Calculated properties

Q: What does DFT-r2SCAN give for Cs2SeTe2 in Cmc21, no. 36?
A: The formation energy from the elements is -0.90 eV per atom.

Q: What does vdW-DF3-opt1 give for La2Pd2Ge in P4/mbm (remark: doubtful: it includes the strain energy of another functional's geometry)?
A: The formation energy from the elements is -0.82 eV per atom.

Q: What does DFT-PBEsol give for Bi4GeO10Si in Cm, no. 8?
A: The formation energy from the elements is -1.72 eV per atom.

Q: What does rev-vdW-DF2 give for CI6Si2Y6 in C2/m, no. 12?
A: The formation energy from the elements is -1.32 eV per atom.

Task: estimate the AM05 result for Ru3Co2RhAl6 in Cmmm.
Answer: formation energy from the elements -0.69 eV per atom

Task: estimate the PET-OMAD-S (machine-learned potential) result for GaH6KNa2 in Fm-3m, no. 225.
Answer: formation energy from the elements 0.03 eV per atom

Q: What does DFT-HSE06 give for MoP4Ta2W in P-6m2, no. 187 (remark: doubtful: it includes the strain energy of another functional's geometry)?
A: The formation energy from the elements is -0.81 eV per atom.

Task: estimate the DFT-PBEsol result for GaRhY in Pnma, no. 62.
Answer: formation energy from the elements -0.90 eV per atom

Q: What does DFT-HSE06 give for PtRh3Al4 in Im-3m (remark: doubtful: it includes the strain energy of another functional's geometry)?
A: The formation energy from the elements is -1.27 eV per atom.

Task: estimate the r²SCAN+D3(BJ) result for GeIrTa in F-43m, no. 216.
Answer: formation energy from the elements -0.68 eV per atom

Q: What does DFT-HSE06 give for Cr2ILiO6 in R3, no. 146 (remark: doubtful: it includes the strain energy of another functional's geometry)?
A: The formation energy from the elements is -1.51 eV per atom.

Q: What does r²SCAN+SOC give for BCa3Ir2 in C2/c, no. 15 (remark: doubtful: it includes the strain energy of another functional's geometry)?
A: The formation energy from the elements is -0.49 eV per atom.

Q: What does MS1 give for Mg5Zn in R32, no. 155 (remark: doubtful: it includes the strain energy of another functional's geometry)?
A: The formation energy from the elements is -0.01 eV per atom.

Task: estimate the DFT (LDA) result for FeRu2Sc3Si3 in Amm2, no. 38.
Answer: formation energy from the elements -0.89 eV per atom

Task: estimate the optB88-vdW result for BaGaAl in P4/nmm (remark: doubtful: it includes the strain energy of another functional's geometry).
Answer: formation energy from the elements -0.47 eV per atom

Q: What does r²SCAN+D3(BJ) give for Pt12W in Im-3, no. 204 (remark: doubtful: it includes the strain energy of another functional's geometry)?
A: The formation energy from the elements is -0.06 eV per atom.

Task: estimate the DFT-HSE06 result for IrPt3 in Pm-3m, no. 221 (remark: doubtful: it includes the strain energy of another functional's geometry).
Answer: formation energy from the elements 0.09 eV per atom

Task: estimate the DFT-PBEsol result for HfMoN6Nb3Zr in Amm2, no. 38.
Answer: formation energy from the elements -1.31 eV per atom

Task: estimate the DFT-HSE06 result for Ni2ScYZn in Imm2, no. 44 (remark: doubtful: it includes the strain energy of another functional's geometry).
Answer: formation energy from the elements -0.47 eV per atom

Task: estimate the vdW-DF result for LaAuAs in P63/mmc (remark: doubtful: it includes the strain energy of another functional's geometry).
Answer: formation energy from the elements -0.80 eV per atom

Q: What does DFT-HSE06 give for Sc2TiAs3 in I4/mmm (remark: doubtful: it includes the strain energy of another functional's geometry)?
A: The formation energy from the elements is -1.36 eV per atom.

Q: What does BLYP+D3(BJ) give for AuRbTe2Zn in Cmme, no. 67 (remark: doubtful: it includes the strain energy of another functional's geometry)?
A: The formation energy from the elements is -0.45 eV per atom.

Q: What does DFT-r2SCAN give for Bi2S5TeY8 in Immm, no. 71?
A: The formation energy from the elements is -1.77 eV per atom.

Task: estimate the DFT-PBEsol result for Zr3O in P6322.
Answer: formation energy from the elements -1.47 eV per atom

Task: estimate the PET-OMAD-S (machine-learned potential) result for Cu2CdSiSSe3 in Cm.
Answer: formation energy from the elements -0.41 eV per atom

Q: What does MACE-MPA-0 (machine-learned potential) give for BiCa2Na3O6 in Fddd, no. 70?
A: The formation energy from the elements is -2.07 eV per atom.

Task: estimate the TPSS result for AgAuCd4Ga2O8 in C2, no. 5 (remark: doubtful: it includes the strain energy of another functional's geometry).
Answer: formation energy from the elements -0.98 eV per atom

Task: estimate the DFT-HSE06 result for CdPb2STe2 in P-3m1, no. 164.
Answer: formation energy from the elements -0.47 eV per atom

Q: What does SCAN+rVV10 give for AsBiK5Rb in P-6m2, no. 187?
A: The formation energy from the elements is -0.41 eV per atom.

Task: estimate the TPSS result for Ag2AuBi2FrK2 in C2/m, no. 12 (remark: doubtful: it includes the strain energy of another functional's geometry).
Answer: formation energy from the elements -0.26 eV per atom

Q: What does DFT-PBEsol give for C3Ge5Pb4Si4 in Imm2, no. 44?
A: The formation energy from the elements is 0.51 eV per atom.

Task: estimate the DFT-HSE06 result for Mg4La2PdPt in Amm2.
Answer: formation energy from the elements -0.71 eV per atom